Calculated properties

* Sc3MgIr2 (P4/mmm): r²SCAN electronic DOS at the Fermi energy 0.37 per eV per atom
* Fe₂VBr₈ (C2/m): r2SCAN+U+rVV10 electric field gradient Vzz at Fe -2.22 ×10²¹ V/m², η of the EFG at Fe 0.09, electric field gradient Vzz at V 1.38 ×10²¹ V/m², η of the EFG at V 0.08, unsigned quadrupole coupling constant (QCC) of V 1.73 MHz, highest zero-field quadrupole resonance frequency of the V nuclei 0.371 MHz
* AuNb₂Se₆ (C2/m): r2SCAN+rVV10 ħω_p 2.18 eV, square root of the mean-square Fermi velocity 3.48 ×10⁵ m/s, ρ0λ product 41.7 ×10⁻¹⁶ Ω m², plasma frequency along the direction where it is lowest 0.70 eV, largest principal plasma frequency 3.46 eV, ρλ product along the best axis 18.3 ×10⁻¹⁶ Ω m²
* Ca₂CuUS₅ (Cmc2₁): r²SCAN density of states effective mass for electrons 6.7 m0, Nc at 300 K 4.4e+20 cm⁻³, gap to the next-higher conduction band in the same spin channel 0.00 eV, hole effective mass mh* 1.7 m0, mdh* 2.3 m0, hole effective density of states (Nv) at 300 K 8.6e+19 cm⁻³
* C₁₅H₁₂F₂N₄O (P1̄): r2SCAN+rVV10 shortest H–N bond length 1.02 angstrom, shortest C–H bond length 1.08 angstrom, shortest C–O bond length 1.24 angstrom, shortest C–N bond length 1.28 angstrom, shortest C–F bond length 1.35 angstrom, closest C–C contact distance 1.38 angstrom
* γ-NaAsSe2 (Pc): r2SCAN+rVV10 C46 0.2 GPa
* monoclinic Lu₄Al₂O₉: r²SCAN mn* at 26° to the bc-plane normal 0.42 m0, electron effective mass perpendicular to that direction 0.43 m0
* Ca₂Pd₂Cu (Fdd2): r²SCAN n(Pd 4d) per atom summed over filled states 9.6, occupied Pd 4d band centre relative to EF -3.02 eV, n(Cu 3d) per atom summed over filled states 9.8, occupied Cu 3d band centre relative to EF -2.63 eV
* Ca₂CuGa (P2₁/m): r²SCAN mean atomic volume 25 Å^3/atom
* MgTi₂In₃ (P4/mmm): r²SCAN Bader volume averaged over Mg sites 7.4 Å³, Bader volume averaged over Ti sites 14.1 Å³, Bader volume averaged over In sites 28.2 Å³
* InOBr (Pmmn): r2SCAN+rVV10 effective mass of holes in the a direction 0.59 m0, b-axis hole effective mass 1.6 m0, effective mass of holes in the c direction 5.0 m0
* Pt5As2 (C2/c): r²SCAN formation energy -0.3 eV per atom
* Ca₂CoH₅ (I4mm): r²SCAN hull distance 21 meV/atom, E_coh per atom 3.13 eV per atom, calculated density 2.79 g/cc
* C₁₃H₁₄O₃S₂ (P2₁): r2SCAN+rVV10 C44 6.5 GPa, C55 3.5 GPa, C66 2.7 GPa, C15 -2.7 GPa, C25 0.3 GPa, C35 -1.0 GPa
* K₂RhS₂ (Immm): HSE06 largest sphere-integrated Rh moment magnitude 0.63 Bohr magnetons
* LaGdV₂O₈ (I4̄m2): r²SCAN density of states effective mass for electrons 0.80 m0, Nc at 300 K 1.8e+19 cm⁻³, gap to the next-higher conduction band in the same spin channel 0.63 eV, opposite-spin CB edge relative to the overall CB minimum 0.07 eV, hole effective mass mh* 2.8 m0, mdh* 9.5 m0
* Zr₅NbFe₄ (P4/mmm): r²SCAN rigidity modulus 48.4 GPa, elastic modulus (E) 128 GPa, Poisson's ratio 0.32, calculated density 7.50 g/cc, bulk modulus under hydrostatic loading 121 GPa, A^U 0.49
* MgMnO₂ (Fd3̄m): HSE06 largest sphere-integrated Mn moment magnitude 4.25 Bohr magnetons
* Cs6SrCl8 (R-3): r2SCAN+rVV10 hull distance 37 meV/atom, E_coh per atom 3.57 eV per atom, calculated density 3.41 g/cc
* Sc₅CoIn₄ (P4/mmm): r²SCAN reflectance dip wavelength 630 nm, reflectance at the dip minimum 45 %
* Dy8CoGa3 (P63mc): r²SCAN unsigned quadrupole coupling constant (QCC) of Ga 14.2 MHz, highest zero-field quadrupole resonance frequency of the Ga nuclei 7.66 MHz
* MnPtS4 (C2/m): r2SCAN+rVV10 n(Mn 3d) per atom summed over filled states 5.2, centroid of the occupied Mn 3d PDOS (E_VBM = 0) -3.63 eV, n(Pt 5d) per atom summed over filled states 8.2, centroid of the occupied Pt 5d PDOS (E_VBM = 0) -4.38 eV, n(S 3p) per atom summed over filled states 4.5, centroid of the occupied S 3p PDOS (E_VBM = 0) -3.43 eV
* CeZn₅ (P6/mmm): r²SCAN lightness in the CIE L*a*b* color space 81, CIELAB a* 0.00, CIE b* 4, CIE 1976 a,b chroma 4
* Ag₃Zn₃Al (P6₃/m): r²SCAN reflectance dip wavelength 650 nm, reflectance at the dip minimum 50 %
* Ti₃VGe₂C₂ (P3m1): r²SCAN magnetisation μ0M 0.052 T, spin polarization ratio at the Fermi level -1 %
* Cu₂GaBSe₄ (I4̄): r2SCAN shifted to the HSE06 gap static refractive index n(0) 2.82, clamped-ion dielectric permittivity ε(∞) 7.94, optical constant n at 589 nm 3.17, birefringence in the long-wavelength limit 0.003, Δn at 589 nm 0.071, absorption threshold for vertical transitions at α = 1 μm⁻¹ 2.23 eV
* CmIn (P4/mmm): r²SCAN formation energy -0.5 eV per atom
* Ca₂SnRuO₆ (P2₁/c): r²SCAN K0 174 GPa
* Pd₈Sn₂P (C2/m): r²SCAN N_4d(EF) of Pd in states/(eV·Pd atom) 0.23, N_5s(EF) of Sn in states/(eV·Sn atom) 0.041, N_5p(EF) of Sn in states/(eV·Sn atom) 0.41, N_3p(EF) of P in states/(eV·P atom) 0.36
* K3Rh2IrSe6 (C2/m): HSE06 theoretical Eg (direct) 1.96 eV, theoretical band gap including spin-orbit coupling 1.71 eV, theoretical direct gap Eg,dir with spin-orbit coupling included 1.87 eV
* Li₂PuBr₆ (P3̄1m): r2SCAN+rVV10 shifted to the HSE06 gap static refractive index n(0) 1.96, clamped-ion dielectric permittivity ε(∞) 3.85, optical constant n at 589 nm 2.09, birefringence in the long-wavelength limit 0.092, Δn at 589 nm 0.171, absorption threshold for vertical transitions at α = 1 μm⁻¹ 2.25 eV
* YCo₅P₂ (Immm): r²SCAN electric field gradient Vzz at Y 3.91 ×10²¹ V/m², η of the EFG at Y 0.60, electric field gradient Vzz at P 3.12 ×10²¹ V/m², η of the EFG at P 0.31